Simulation summary

| crystal | case | theory | remark | adsorbed-product state energy with respect to the isolated reactants [eV] | net reaction energy with reactants and products at infinite separation [eV] | by-product desorption energy [eV] |
|---|---|---|---|---|---|---|
| amorphous HfO₂ surface with an OH density of 6.7 nm⁻² | reaction O-H* + CoCp(CO)2 → O-Co(CO)2* + CpH (CoCp(CO)2 = dicarbonyl(cyclopentadienyl)cobalt), 1.19 nm² of surface per supercell | r²SCAN+rVV10 | not checked against measurements; one patch of a glass that a learned potential made; other bonds change too | 0.34 | 0.69 | 0.36 |